First-principles data

adsorbate-free Al(111), O atom (in MoO2; bonded to Mo, and to 2 Al of the surface; one of 2 alike) of the adsorbed product of the step MoO2Cl* → MoO2* + Cl* (earlier: MoO2Cl2 dissociates at its bond to Cl), surface coverage 0.91 nm⁻² by RPBE ΔSCF on r2SCAN+rVV10 geometries (remark: not checked against measurements; the product may have lower forms) → BE(O 1s) + Φ(adsorbate-free surface) − BE(O 1s, O bonded to Mo in MoO2Cl2 gas) -4.16 eV
corundum (aluminum(III) oxide), La atom occupying an Al lattice site, charge 0, atom: O with 4 Al at 1.88 to 2.09 Å and 1 La at 2.85 Å, 2.9 Å from the defect by HSE06 ΔSCF on r2SCAN geometries (remark: such values missed their lab check) → O 1s core-level shift (CLS) referenced to the ideal bulk crystal 0.11 eV
a-InGaZnO (In:Ga:Zn = 1:2:1), O atom (of a hydroxyl; neighbours Ga at 1.88 Å (which has 4 O), Ga at 2.04 Å (5 O); H at 0.966 Å; 0.97 Å from the defect) at interstitial H (charge -1; as a hydroxyl; nearest metals Ga at 2.5 Å, Ga at 2.6 Å, Ga at 2.9 Å, Ga at 3.0 Å and Zn at 3.2 Å) by r2SCAN ΔSCF (remark: a learned potential made the glass; metals trap two of the electrons, and in HSE06 such forms are almost never as stable as charge +1; without the cell's charged background, about 0.2 eV higher per unit of positive charge) → O 1s XPS binding energy shift vs. the mean over O atoms in the defect-free film 1.77 eV
a-InGaZnO (In:Ga:Zn = 2:1:2), O atom (neighbours Zn at 1.94 Å (which has 4 O), Zn at 2.05 Å (4 O), In at 2.15 Å (6 O), In at 2.21 Å (5 O)), pristine, quenched model 4 by HSE06 ΔSCF on r2SCAN geometries (remark: not checked against measurements; a learned potential made the glass) → O 1s XPS binding energy shift vs. the mean over O atoms in the defect-free film 0.03 eV